cubic NpAl3 (space group Pm-3m), neutral Np vacancy (V_Np), 32-atom supercell, Al-rich conditions | vdW-DF2 (remark: doubtful: it includes the strain energy of another functional's geometry) | defect formation energy 1.05 eV
SrAg2GaSn (space group I4mm), neutral Ga-on-Ag antisite, 25-atom cell, from the pure elements | PET-OMat-S (machine-learned potential) | defect formation energy -0.30 eV